Calculated properties

We ran HSE06 on r2SCAN geometries on a Zn atom (neighbours O at 1.90, 1.96, 1.98, 2.11 and 2.30 Å; nearest metal Ga at 2.70 Å; 5.19 Å from the defect) at an O vacancy (charge +1; the missing O was bonded to 1 In, 1 Ga and 1 Zn; nearest metals Ga at 1.7 Å, In at 2.0 Å, Zn at 2.5 Å, Ga at 3.2 Å and Ga at 3.5 Å) in a-In–Ga–Zn–O with cation ratio In:Ga:Zn = 1:4:1 (remark: a learned potential made the glass; this form is never the stable one in HSE06) and found that its local s spin magnetization inside the PAW sphere is 0.002 electrons, its p-projected spin density integrated over the atomic PAW sphere is 0.002 electrons and its net spin of d character in the atom's projector augmented-wave sphere is 0.002 electrons.
When a Ga atom (neighbours O at 1.80, 1.84 and 1.90 Å; nearest metal Ga at 2.61 Å; 3.78 Å from the defect) at an O vacancy holding one H (charge 0; as H on metal; the missing O was bonded to 3 Ga; nearest metals Ga at 1.7 Å, Ga at 1.8 Å, Ga at 2.4 Å, Ga at 3.0 Å and Ga at 3.2 Å) in am-Ga2O3 is calculated with HSE06 on r2SCAN geometries (remark: a learned potential made the glass; this form is never the stable one in HSE06), the local s spin magnetization inside the PAW sphere is 0.063 electrons, the p-projected spin density integrated over the atomic PAW sphere is 0.088 electrons and the net spin of d character in the atom's projector augmented-wave sphere is 0.020 electrons.
We ran LAK on r2SCAN geometries on an O atom (neighbours Ga at 1.87 Å (which has 4 O), Ga at 1.95 Å (5 O), In at 2.14 Å (5 O); 2.82 Å from the defect) at an O vacancy (charge +1; the missing O was bonded to 2 In and 1 Zn; nearest metals In at 2.0 Å, In at 2.1 Å, Zn at 2.1 Å, Ga at 2.9 Å and Zn at 3.4 Å) in amorphous InGaZnO4 (cooled at 3 K/ps) (remark: a learned potential made the glass; this form is never the stable one in HSE06) and found that its local s spin magnetization inside the PAW sphere is 0.009 electrons and its p-projected spin density integrated over the atomic PAW sphere is 0.075 electrons.
We ran DFT (r2SCAN) on an In atom (neighbours O at 2.09, 2.12, 2.18, 2.19 and 2.26 Å; nearest metal Ga at 3.09 Å; 4.0 Å from the defect) at an O vacancy (charge +1; the missing O was bonded to 1 In, 2 Ga and 1 Zn; nearest metals Ga at 1.8 Å, Ga at 2.3 Å, In at 2.3 Å, Zn at 2.8 Å and Ga at 3.4 Å) in a-In–Ga–Zn–O with cation ratio In:Ga:Zn = 2:3:1 (remark: a learned potential made the glass; this form is never the stable one in HSE06) and found that its local s spin magnetization inside the PAW sphere is 0.002 electrons, its p-projected spin density integrated over the atomic PAW sphere is 0.000 electrons and its net spin of d character in the atom's projector augmented-wave sphere is 0.000 electrons.
When an O atom (neighbours Zn at 1.98 Å (which has 4 O), Zn at 2.03 Å (4 O), In at 2.11 Å (3 O), In at 2.34 Å (5 O); 3.35 Å from the defect) at an O vacancy holding one H (charge 0; as H on metal; the missing O was bonded to 1 In and 2 Zn; nearest metals In at 1.7 Å, Zn at 2.2 Å, Zn at 2.5 Å, Zn at 2.6 Å and Zn at 3.1 Å) in amorphous In-Zn oxide (In:Zn = 1:5) is calculated with LAK on r2SCAN geometries (remark: a learned potential made the glass; this form is never the stable one in HSE06), the local s spin magnetization inside the PAW sphere is 0.003 electrons and the p-projected spin density integrated over the atomic PAW sphere is 0.054 electrons.
When an In atom (neighbours O at 2.09, 2.10 and 2.13 Å; nearest metal Zn at 3.06 Å; 2.38 Å from the defect) with the most spin in its sphere at an O vacancy holding two H (charge +1; as one H on metal and a hydroxyl; the missing O was bonded to 2 In and 1 Ga; nearest metals Ga at 1.9 Å, In at 2.4 Å, In at 2.5 Å, Zn at 3.2 Å and Zn at 3.7 Å) in a-In–Ga–Zn–O with cation ratio In:Ga:Zn = 5:1:6 is calculated with DFT (r2SCAN) (remark: a learned potential made the glass; this form is never the stable one in HSE06), the local s spin magnetization inside the PAW sphere is 0.204 electrons, the p-projected spin density integrated over the atomic PAW sphere is 0.111 electrons and the net spin of d character in the atom's projector augmented-wave sphere is -0.007 electrons.
We ran HSE06 on r2SCAN geometries on an O atom (neighbours Zn at 1.98 Å (which has 4 O), Zn at 2.04 Å (3 O), Zn at 2.06 Å (4 O), Zn at 2.09 Å (4 O); 3.1 Å from the defect) at an O vacancy holding one H (charge 0; as H on metal; the missing O was bonded to 2 Ga and 1 Zn; nearest metals Ga at 1.9 Å, Ga at 2.0 Å, Ga at 2.5 Å, Zn at 2.5 Å and Zn at 3.1 Å) in amorphous ternary oxide containing gallium and zinc in a mole ratio of 1 to 5 (remark: a learned potential made the glass; this form is never the stable one in HSE06) and found that its local s spin magnetization inside the PAW sphere is 0.011 electrons and its p-projected spin density integrated over the atomic PAW sphere is 0.131 electrons.
We ran DFT (r2SCAN) on an In atom (neighbours O at 2.05, 2.06 and 2.11 Å; nearest metal In at 3.09 Å; 2.18 Å from the defect) at an O vacancy (charge +1; the missing O was bonded to 4 In; nearest metals In at 2.1 Å, In at 2.2 Å, In at 2.3 Å, In at 2.7 Å and Ga at 3.6 Å) in amorphous ternary oxide containing indium and gallium in a mole ratio of 2 to 1 (remark: a learned potential made the glass; this form is never the stable one in HSE06) and found that its local s spin magnetization inside the PAW sphere is 0.037 electrons, its p-projected spin density integrated over the atomic PAW sphere is 0.043 electrons and its net spin of d character in the atom's projector augmented-wave sphere is 0.015 electrons.
When an In atom (neighbours O at 2.08, 2.12, 2.14, 2.20, 2.30 and 2.35 Å; nearest metal In at 3.04 Å; 4.64 Å from the defect) at an O vacancy (charge +1; the missing O was bonded to 3 In; nearest metals In at 2.0 Å, In at 2.1 Å, In at 2.5 Å, In at 3.4 Å and In at 3.7 Å) in am-In2O3 is calculated with DFT (r2SCAN) (remark: a learned potential made the glass; this form is never the stable one in HSE06), the local s spin magnetization inside the PAW sphere is 0.001 electrons, the p-projected spin density integrated over the atomic PAW sphere is 0.000 electrons and the net spin of d character in the atom's projector augmented-wave sphere is 0.000 electrons.
We ran HSE06 on r2SCAN geometries on an In atom (neighbours O at 2.02, 2.02, 2.07 and 2.09 Å; nearest metal Ga at 3.37 Å; 5.76 Å from the defect) at interstitial H (charge 0; as a hydroxyl; nearest metals Ga at 2.1 Å, Ga at 2.4 Å, In at 2.7 Å, Ga at 2.7 Å and Ga at 3.3 Å) in amorphous ternary oxide containing indium and gallium in a mole ratio of 1 to 5 (remark: a learned potential made the glass; this form is never the stable one in HSE06) and found that its local s spin magnetization inside the PAW sphere is 0.001 electrons, its p-projected spin density integrated over the atomic PAW sphere is 0.000 electrons and its net spin of d character in the atom's projector augmented-wave sphere is 0.000 electrons.
When an In atom (neighbours O at 2.08, 2.11, 2.12, 2.16 and 2.18 Å; nearest metal In at 3.09 Å; 2.73 Å from the defect) at interstitial H (charge 0; as H on metal; nearest metals Zn at 1.7 Å, In at 2.7 Å, In at 2.7 Å, In at 2.8 Å and In at 3.0 Å) in amorphous In-Ga-Zn oxide (In:Ga:Zn = 4:1:1) is calculated with LAK on r2SCAN geometries (remark: a learned potential made the glass; this form is never the stable one in HSE06), the local s spin magnetization inside the PAW sphere is -0.002 electrons, the p-projected spin density integrated over the atomic PAW sphere is -0.002 electrons and the net spin of d character in the atom's projector augmented-wave sphere is 0.000 electrons.
When an In atom (neighbours O at 2.08, 2.08, 2.10, 2.14 and 2.22 Å; nearest metal Zn at 2.97 Å; 3.18 Å from the defect) at interstitial H (charge 0; as H on metal; nearest metals Zn at 1.7 Å, In at 2.4 Å, Zn at 3.0 Å, In at 3.2 Å and Zn at 3.2 Å) in a-In–Ga–Zn–O with cation ratio In:Ga:Zn = 4:2:3 is calculated with HSE06 on r2SCAN geometries (remark: a learned potential made the glass; the structure isn't a minimum in HSE06; this form is never the stable one in HSE06), the local s spin magnetization inside the PAW sphere is -0.001 electrons, the p-projected spin density integrated over the atomic PAW sphere is -0.001 electrons and the net spin of d character in the atom's projector augmented-wave sphere is 0.000 electrons.
We ran DFT (r2SCAN) on an In atom (neighbours O at 2.10, 2.12, 2.28 and 2.30 Å; nearest metal Ga at 3.22 Å; 2.1 Å from the defect) with the most spin in its sphere at an O vacancy (charge +1; the missing O was bonded to 4 In; nearest metals In at 2.1 Å, In at 2.2 Å, In at 2.6 Å, In at 2.6 Å and In at 3.7 Å) in a-In–Ga–Zn–O with cation ratio In:Ga:Zn = 3:1:1 (remark: a learned potential made the glass; the structure isn't a minimum in HSE06; it may ionize in a larger cell; this form is never the stable one in HSE06) and found that its local s spin magnetization inside the PAW sphere is 0.078 electrons, its p-projected spin density integrated over the atomic PAW sphere is 0.044 electrons and its net spin of d character in the atom's projector augmented-wave sphere is 0.008 electrons.
When a Ga atom (neighbours O at 1.82, 1.84, 1.84 and 1.88 Å; nearest metal Zn at 3.01 Å; 4.8 Å from the defect) at an O vacancy (charge +1; the missing O was bonded to 2 Ga and 1 Zn; nearest metals Ga at 1.8 Å, Zn at 2.2 Å, Ga at 2.9 Å, Zn at 2.9 Å and Ga at 3.2 Å) in amorphous ternary oxide containing gallium and zinc in a mole ratio of 1 to 1 is calculated with DFT (r2SCAN) (remark: a learned potential made the glass; this form is never the stable one in HSE06), the local s spin magnetization inside the PAW sphere is 0.003 electrons, the p-projected spin density integrated over the atomic PAW sphere is 0.003 electrons and the net spin of d character in the atom's projector augmented-wave sphere is 0.002 electrons.
When an O atom (neighbours Ga at 1.83 Å (which has 3 O), In at 2.16 Å (5 O), In at 2.29 Å (5 O); 2.95 Å from the defect) at an O vacancy (charge +1; the missing O was bonded to 3 In and 1 Ga; nearest metals Ga at 1.9 Å, In at 2.3 Å, In at 2.5 Å, In at 2.8 Å and In at 3.5 Å) in a-In–Ga–Zn–O with cation ratio In:Ga:Zn = 10:1:1 is calculated with HSE06 on r2SCAN geometries (remark: a learned potential made the glass; this form is never the stable one in HSE06), the local s spin magnetization inside the PAW sphere is 0.005 electrons and the p-projected spin density integrated over the atomic PAW sphere is 0.060 electrons.
We ran DFT (r2SCAN) on a Zn atom (neighbours O at 1.93, 1.97 and 2.03 Å; nearest metal Zn at 2.89 Å; 1.68 Å from the defect) with the most spin in its sphere at an O vacancy (charge +1; the missing O was bonded to 1 In and 3 Zn; nearest metals Zn at 1.7 Å, Zn at 1.9 Å, In at 2.1 Å, Zn at 2.5 Å and Ga at 3.6 Å) in a-In–Ga–Zn–O with cation ratio In:Ga:Zn = 1:1:4 (remark: a learned potential made the glass; it may ionize in a larger cell; this form is never the stable one in HSE06) and found that its local s spin magnetization inside the PAW sphere is 0.051 electrons, its p-projected spin density integrated over the atomic PAW sphere is 0.042 electrons and its net spin of d character in the atom's projector augmented-wave sphere is 0.010 electrons.